Calculated properties

When LaSb [P4/mmm] is calculated with PBEsol (remark: doubtful), the density of states within about 0.2 eV of the Fermi level is 0.488 states/eV per atom and the mean Fermi velocity is 3.802 10⁵ m/s.
We ran MGGAC on orthorhombic CeNi [Cmcm] (+1% uniaxial deformation along [010], cell otherwise fixed) and found that its density of states within about 0.2 eV of the Fermi level is 2.043 states/eV per atom and its mean Fermi velocity is 1.650 10⁵ m/s.
We ran PBEsol on Co4Ru5 [I4/mmm] (+1% uniaxial strain along [110]) and found that its density of states within about 0.2 eV of the Fermi level is 1.230 states/eV per atom, its energy relative to the unstrained cell is 1.300 meV/atom and its uniaxial stress, positive in tension is 3.587 GPa.
We ran LDA on SrCoHgGa2 [P4/mmm] and found that its density of states within about 0.2 eV of the Fermi level is 0.560 states/eV per atom.
When In3AsSb2 [Cm] is calculated with HSE06, the density of states within about 0.2 eV of the Fermi level is 0.344 states/eV per atom.
When Mg3Y3RhAgZn [P-6] is calculated with PBEsol (remark: doubtful), the density of states within about 0.2 eV of the Fermi level is 0.801 states/eV per atom.
We ran LDA on monoclinic Au3Ni4 [C2/m] and found that its density of states within about 0.2 eV of the Fermi level is 1.606 states/eV per atom, its spin polarisation near the Fermi level is -69.52 % and its largest spin moment on one atom is 0.446 μB.
When trigonal Hf2WSe3Te3 [P3m1] is calculated with r²SCAN, the density of states within about 0.2 eV of the Fermi level is 0.222 states/eV per atom.
We ran WC on orthorhombic Si4CN3 [Cmmm] and found that its density of states within about 0.2 eV of the Fermi level is 0.243 states/eV per atom.
We ran PBEsol on tetragonal Ca2IrO4 [I4/mmm] and found that its density of states within about 0.2 eV of the Fermi level is 0.488 states/eV per atom.
We ran r2SCAN+rVV10 on tetragonal Ca2VO4 [I4/mmm] and found that its density of states within about 0.2 eV of the Fermi level is 0.262 states/eV per atom, its spin polarisation near the Fermi level is 92.02 % and its largest spin moment on one atom is 0.960 μB.
We ran r²SCAN on orthorhombic TiPt3Cu2 [Cmmm] and found that its density of states within about 0.2 eV of the Fermi level is 0.370 states/eV per atom.
When LiCuAg3Zn4 [Imm2] (+1.5% biaxial strain in the (010) plane) is calculated with optB88-vdW, the density of states within about 0.2 eV of the Fermi level is 0.271 states/eV per atom.
When tetragonal Sr2FeMoO6 (SFMO) [P4/mmm] is calculated with TASK, the density of states within about 0.2 eV of the Fermi level is 0.271 states/eV per atom, the spin polarisation near the Fermi level is 12.42 % and the largest spin moment on one atom is 4.163 μB.
When tetragonal AgPt4Zn3 [I4/mmm] (at the lattice parameters of MgPt4Zn3) is calculated with PBEsol, the density of states within about 0.2 eV of the Fermi level is 0.261 states/eV per atom.
When rhombohedral AgAu2Sn4 [R-3m] is calculated with optPBE-vdW (remark: doubtful), the density of states within about 0.2 eV of the Fermi level is 0.424 states/eV per atom.